At the HSE06 on r2SCAN geometries level, a Zn atom (bonded to 4 O; to 5 O without the defect; 2.60 Å from the defect) at interstitial H (charge -1; as a hydroxyl; nearest metals In at 2.6 Å, Zn at 2.6 Å, Ga at 3.0 Å, Ga at 3.0 Å and Ga at 3.1 Å) in low-density amorphous structure of InGaZnO<sub>4</sub> at 5.24 grams per cubic centimetre (remark: such values missed their lab check; a learned potential made the glass; metals trap two of the electrons, and in HSE06 such forms are almost never as stable as charge +1) shows a quadrupole coupling C_Q of ⁶⁷Zn of 11.2 MHz.

At the DD-r2SCAN level, a silicon dopant on an aluminum site next to an oxygen interstitial in alpha-alumina (lowest-energy configuration for each charge state) (remark: not checked against measurements) shows a relaxation volume (charge -3, Fermi level at the valence band top) of 20.6 Å³, a relaxation volume (charge -3, Fermi level at the conduction band bottom) of -3.5 Å³, a slope of the formation energy with tensile biaxial strain in the (001) plane (charge -3, Fermi level at the valence band top) of -982 meV/%, a slope of the formation energy with tensile strain under uniaxial stress along [100] (charge -3, Fermi level at the valence band top, minimum over orientations) of -351 meV/% and a slope of the formation energy with tensile strain under uniaxial stress along [100] (charge -3, Fermi level at the valence band top, maximum over orientations) of -338 meV/%.

According to r2SCAN+rVV10, the reaction H* + H* → H2(g) (recombinative desorption) at neighbouring atoms of two dimers in one row (Si-H and Si-H) on otherwise clean Si(001)-2×1 with one Sn atom substituted at the nearest equivalent top-layer site that is not bonded to the site (periodic surface cell, 2.36 nm²) (remark: not checked against measurements; a bare dimer is flat rather than buckled in some state) has a reaction energy (to the separated products) of 1.90 eV and a reaction energy (to the adsorbed products, before desorption) of 2.13 eV.

According to HSE06 hybrid DFT, a chlorine dopant on a carbon site next to oxygen in an interstitial position in 4H-silicon carbide (4H polytype, charge 0, spin 1/2, on the quasi-cubic site of C, about Cs symmetry, nucleus: Si with 4 C at 1.87 to 1.89 Å, 4.83 Å from the atom with the most spin, mean of 2 alike) (remark: the isotropic part lacks core polarization) has a principal ²⁹Si hyperfine value (smallest in size) of -25.9 MHz, a principal ²⁹Si hyperfine value (middle in size) of -26.1 MHz and a principal ²⁹Si hyperfine value (largest in size) of -30.4 MHz.

According to rev-vdW-DF2, the reaction RuF3* → RuF2* + F* on Ru(0001) has a Ru-F distance in the transition state (breaking bond) of 2.99 Å, a magnitude of the transition state's imaginary frequency (rigid slab) of 98 cm-1, a net Bader charge on the adsorbate in the transition state of -0.94 e and a zero-point correction to the forward barrier of -0.03 eV.

According to r2SCAN+rVV10//rev-vdW-DF2, the CHCHO* + O* → CHCO* + OH* step on the (211) surface of Rh (remark: not checked against measurements; the slab's lower magnetic state isn't used) has a reaction energy (each species adsorbed separately) of -0.96 eV.

According to r2SCAN on r2SCAN+rVV10 geometries, a surface O atom (bonded to 3 Mo, and to Ta of the adsorbate; 0.4 Å above the adsorbate-free surface's top heavy atom; one of 2 alike) beside reacted Ta(NMe2)5 (split into C8H24N4Ta (on Mo and O) and C2H6N (on Mo)) on Mo(110) with one threefold-site O atom per two top-layer Mo atoms (2×1 periodicity) (surface coverage 0.89 nm⁻²) (remark: other products may be lower) has a Bader charge of O (ground state) of -1.21 e and a Bader charge of O (with the core hole, counting its charge) of -0.81 e.

At the PBE0-D3(BJ)//ωB97X-D3(BJ) level, the electron-induced dipolar dissociation of gaseous WFCl<sub>4</sub> into F⁻ and WCl<sub>4</sub>⁺ (remark: not checked against measurements) shows a thermochemical threshold energy at 0 K of 9.10 eV.

According to r2SCAN + T-matrix and Boltzmann transport, a magnesium dopant on a silicon site in zinc blende GeSi (ordered structure, -2 charge state, defect concentration 1×10²⁰ cm⁻³, electron-phonon scattering neglected) (remark: this method missed its lab check on dopants that give free carriers; the change in the bonds probably reaches beyond the atoms calculated; the real, disordered material conducts heat much less well) has a reduction of the lattice thermal conductivity at 300 K of 61 % and an added thermal resistivity at 300 K of 12 m K/kW.

At the r2SCAN+rVV10 level, the reaction Ti-O + H2O → Ti-OH + H-O of one molecule with one Ti-O bond in amorphous SrTiO<sub>3</sub> network (at one 1.8 Å bond picked for a low transition state, with the attacked Ti bonded to 5 O, and the leaving O to 1 Ti and 3 Sr at angles of 94°, 105° and 156° to the bond, before the molecule comes) (remark: a learned potential made the glass) shows a Bader charge of the attacked Ti of 2.25 e and a Bader charge of the leaving O of -1.27 e.

At the r2SCAN+rVV10 level, polar o-Hf<sub>0.5</sub>Zr<sub>0.5</sub>O<sub>2</sub> with 3.12% of the cations replaced by Mg and 1.56% of the O sites left vacant as compensation ((111) film, ε<sub>xx</sub> = ε<sub>yy</sub> = +3%, single SQS cell (Zr<sub>16</sub>Hf<sub>15</sub>MgO<sub>63</sub>), lowest unconstrained switching pathway found, 32 f.u. switched) shows a volume per cation site (at the transition state) of 34.51 Å³ and a calculated band gap (at the transition state) of 4.12 eV.

According to harmonic transition-state theory on RPBE//rev-vdW-DF2, Mo(C<sub>6</sub>H<sub>6</sub>)<sub>2</sub>* → Mo(C<sub>6</sub>H<sub>6</sub>)* + C<sub>6</sub>H<sub>6</sub>* on Si-terminated tetragonal MoSi<sub>2</sub>(112) (remark: the path may rise further; only an estimate, as no saddle converged) has a log10 of the backward rate constant in s⁻¹ (300 °C, per site at unit coverages) of -26.8 and a log10 of the reaction probability per collision from the gas (300 °C) of -23.0.

At the LAK on r2SCAN geometries level, an O atom (bonded to 2 In and 2 Zn; 3.41 Å from the defect) at interstitial H (charge -1; as H on metal; nearest metals In at 1.8 Å, In at 2.3 Å, Zn at 2.4 Å, Zn at 3.0 Å and Zn at 3.1 Å) in amorphous InGaZnO_x (In/Ga/Zn molar ratio 2/1/1) (remark: such values missed their lab check; a learned potential made the glass; usually not the lowest form at this charge) shows a quadrupole coupling C_Q of ¹⁷O of -2.58 MHz.

According to PBEsol + Boltzmann transport with a constant mean free path, Lu<sub>3</sub>TlC (space group Pm-3m) (at the r2SCAN equilibrium geometry) (remark: the same calculation in r2SCAN missed its lab check; its Fermi surface is small, so slight doping could change this greatly) has an apparent carrier density from the size of the mean Hall coefficient at 295 K of 0.0397 ×10²² cm⁻³ and a Hall mobility at 295 K per nm of mean free path of 7.31 cm²/(V s).

According to rev-vdW-DF2, the CH<sub>2</sub>* + O* → CH* + OH* step on the (111) surface of Cu (remark: this method missed its lab check) has an activation barrier from the separately adsorbed reactants of 1.00 eV.

At the PBEsol on HSE06 geometries level, a sodium dopant on a gallium site in gallium nitride (GaN) (charge +1, spin 3/2, about C3v symmetry, nucleus: Ga with 4 N at 1.94 to 2.01 Å, 4.95 Å from the atom with the most spin) shows a quadrupole coupling eQVzz/h of ⁶⁹Ga of 11.4 MHz and a net spin on the atom (in its Voronoi cell) of -0.001 electrons.

According to r2SCAN-D4//ωB97X-D3(BJ), the electron-induced dipolar dissociation of gaseous MoO<sub>2</sub>Cl<sub>2</sub> into Cl⁻ and MoO<sub>2</sub>Cl⁺ (remark: not checked against measurements) has a thermochemical threshold energy at 0 K of 10.04 eV.

According to B3LYP-D4/C-PCM, Al(OH)<sub>2</sub>(H<sub>2</sub>O)–SbH<sub>2</sub> + H<sub>3</sub>O⁺(aq) (Al–Sb acid hydrolysis, AlSb cluster model) (3 extra explicit H2O, [etchant] = 1 M, hydrolysis pathway) (remark: this method missed its lab check; the metal has fewer neighbors than in many solids, so may react far more easily than its film; the metal may hold too few waters; ωB97M-V's barriers on metals are below measured ones) has a Gibbs energy rise at 25 °C (between the two points that set ωB97M-V's barrier) of 52.1 kJ/mol.

According to RPBE//r2SCAN+rVV10, the reaction acetone → C3H5O* + H* (by C-H scission) on bare (110) face of tungsten (simulation cell cross-section 1.13 nm²) (remark: r2SCAN+rVV10 missed its lab check on barriers; the adsorbed molecule has a nearly broken bond) has an activation barrier (from the adsorbed state) of 0.54 eV.

At the PBE0-D3(BJ)//ωB97X-D3(BJ) level, the loss of one Al atom from Al(OH<sub>2</sub>) to give H<sub>2</sub>O in the gas phase (remark: not checked against measurements; a structure keeps a stray imaginary mode; the neutral has a lower form) shows a bond dissociation energy at 0 K of 0.37 eV.

At the transition-state theory with Eckart tunneling on CCSD(T)//ωB97X-D3(BJ) level, the vapor-phase conversion of Ru(CO)<sub>3</sub> into RuH(CH<sub>3</sub>O)(CO)<sub>3</sub> via CH<sub>3</sub>OH oxidative addition (remark: the same calculation in ωB97M-V missed its lab check on rates; overstated, as the saddle lies below the reactants; may be far slower at low pressure; its basis overbinds saddles with such heavy atoms, so the barrier is probably too low) shows a log10 of the rate constant in cm³ molecule⁻¹ s⁻¹ (100 °C, high-pressure limit) of -12.0, a log10 of the rate constant in cm³ molecule⁻¹ s⁻¹ (200 °C, high-pressure limit) of -12.5, a log10 of the rate constant in cm³ molecule⁻¹ s⁻¹ (300 °C, high-pressure limit) of -12.8 and a log10 of the rate constant in cm³ molecule⁻¹ s⁻¹ (400 °C, high-pressure limit) of -13.0.

At the transition-state theory on optB88-vdW//r2SCAN+rVV10 (no better than guessing on published processes) level, the initial uptake of HfCl4 after the inhibitor benzotriazole (100 Pa; a layer with a one-molecule gap in each cell wherever it stays) on bare W(110) versus amorphous SiO2 with 4.1 OH per nm² (precursor at 10 Pa) (remark: r2SCAN+rVV10 missed its lab check on sticking probabilities; first steps on ideal surfaces, not a film's selectivity; one patch of a glass that a learned potential made; the slab has a lower form; this approach missed its lab check on selectivity; uptake on SiO2 may be too low; uptake on W(110) may be too high) shows a log10 of the uptake rate on W(110) over that on SiO2 (150 °C) of 0.0 and a log10 of the uptake rate on W(110) over that on SiO2 (350 °C) of 2.5.

According to transition-state theory on rev-vdW-DF2//r2SCAN+rVV10 (no better than guessing on published processes), the initial uptake of PH3 with no inhibitor on clean p(2×2)-reconstructed Si(100) surface with asymmetric dimers compared with amorphous HfO<sub>2</sub> bearing 6.7 OH groups per nm² (precursor supplied at 10 Pa) (remark: this method missed its lab check on sticking probabilities; first steps on ideal surfaces, not a film's selectivity; one patch of a glass that a learned potential made; the limits are for a further step that takes 1 s or no time; this approach missed its lab check on selectivity; uptake on HfO2 may be too low; uptake on bare Si may be too low) has a lower limit of log10 of the uptake rate on bare Si over that on HfO2 (400 °C) of 3.6, a lower limit of log10 of the uptake rate on bare Si over that on HfO2 (500 °C) of 1.5, a lower limit of log10 of the uptake rate on bare Si over that on HfO2 (600 °C) of -0.1, a upper limit of log10 of the uptake rate on bare Si over that on HfO2 (400 °C) of 17.7, a upper limit of log10 of the uptake rate on bare Si over that on HfO2 (500 °C) of 15.8 and a upper limit of log10 of the uptake rate on bare Si over that on HfO2 (600 °C) of 14.3.

At the CCSD(T)//ωB97X-D3(BJ) level, the process VF<sub>4</sub>(g) + e⁻ → VF<sub>3</sub>(g) + F⁺(g) + 2e⁻ (remark: not checked against measurements; some of this molecule's thresholds have a large triples correction; a structure keeps a stray imaginary mode) shows a thermochemical threshold energy at 0 K of 22.01 eV.

At the harmonic transition-state theory on RPBE//rev-vdW-DF2 level, dissociation of adsorbed CH<sub>2</sub>NH into CHNH* and H* on Si-terminated TaSi<sub>2</sub>(10-12) (remark: the surface itself rearranges) shows a log10 of the forward rate constant in s⁻¹ (200 °C) of 4.7, a log10 of the forward rate constant in s⁻¹ (300 °C) of 6.1 and a log10 of the forward rate constant in s⁻¹ (400 °C) of 7.1.

At the r2SCAN-D4/SMD//B3LYP-D4 level, the H<sub>2</sub>O + GeH(OH)<sub>2</sub>(SiH<sub>3</sub>) reaction yielding GeH(OH)<sub>3</sub> + SiH<sub>4</sub> in water (undissociated species, c = 1 mol/L, pure H2O as implicit solvent only) (remark: checked against only a few measurements) shows a Gibbs energy of reaction at 25 °C of -39.7 kJ/mol.

According to r2SCAN+rVV10, a metal–ferroelectric–metal stack (P4mm KNbO<sub>3</sub> (001) film, VN (001) electrodes, short-circuited) (17 cation planes thick, ending in KO, rock-salt VN strained to fit the film, abrupt single-domain model, polarity named as it started) (remark: the same calculation in HSE06 missed its lab check; the film lost most of its polarization as it relaxed; carriers spilled into the film in r2SCAN+rVV10, so barriers and fields reflect a pinned band edge, not the interface; rough, as the potential in the film isn't linear) has an electron barrier (interface that the polarization points away from) of -0.52 eV, an electron barrier (interface that the polarization points toward) of -0.54 eV, a hole barrier (interface that the polarization points away from) of 2.45 eV and a hole barrier (interface that the polarization points toward) of 2.47 eV.

According to DFT-LDA, Hf-doped rutile TiO<sub>2</sub> (6 Hf replacing Ti in 8 formula units) (single SQS, zero stress, space group Cm, ideal rutile axes with a ≤ b) (remark: the same calculation in r2SCAN+rVV10 missed its lab check; the cell is polar, so this may be a frozen ferroelectric's response; undoped rutile TiO2 comes out much too soft) has a soft-mode frequency along a of 166 cm-1, a soft-mode frequency along b of 166 cm-1, a soft-mode frequency along c of 260 cm-1, a soft-mode share of the ionic permittivity along a of 0.10, a soft-mode share of the ionic permittivity along b of 0.10 and a soft-mode share of the ionic permittivity along c of 0.14.

At the r2SCAN+rVV10 level, a bilayer of α-In2Se3 (fourfold side down) in AbBcA AcCbA stacking (stacking listed bottom to top, anions in uppercase) (remark: not checked against measurements; rough, as the gap is nearly or fully closed; a layer's own planes slip at some shifts, so it may keep its form only by symmetry) shows an energy relative to AbBcA BaAcB stacking of 95.00 meV per unit cell, an interlayer spacing between the facing atomic planes of 3.893 Å and an electrostatic potential step (vacuum above minus below) of -2480.4 mV.

At the DFT (PBEsol) level, MnP-type NiSi (space group Pnma) (r2SCAN structure, axes b < a < c) shows a ballistic conductance per area (across the (001) plane) of 0.514 ×10¹⁵ S/m², a ballistic conductance per area (across the (100) plane) of 0.648 ×10¹⁵ S/m², a ballistic conductance per area (across the (010) plane) of 0.573 ×10¹⁵ S/m², a ballistic conductance per area (across the (110) plane) of 0.617 ×10¹⁵ S/m², a ballistic conductance per area (across the (101) plane) of 0.632 ×10¹⁵ S/m² and a ballistic conductance per area (across the (011) plane) of 0.570 ×10¹⁵ S/m².

At the r2SCAN+rVV10 level, SiH3(NMe2) adsorbed on bare β-Ga2O3(010) (coverage 0.73 per nm², intact) (remark: the surface is metastable, as it has a lower form; at best metastable, as a reacted form is lower in r2SCAN+rVV10) shows a net Bader charge on the adsorbate of 0.40 e and a vacuum level shift on adsorption of -0.45 eV.

According to r2SCAN+rVV10, one H2O molecule in densified a-SiO<sub>2</sub> (site of lowest insertion energy in one supercell, nearest atom of the unperturbed glass 2.65 Å from its center, tightest contact H–O 1.98 Å, thermal motion neglected) (remark: the glass is a bond-switching model) has a harmonic wavenumber of the guest with the glass held still (7th highest mode) of 220 cm-1, a harmonic wavenumber of the guest with the glass held still (8th highest mode) of 170 cm-1 and a harmonic wavenumber of the guest with the glass held still (9th highest mode) of 150 cm-1.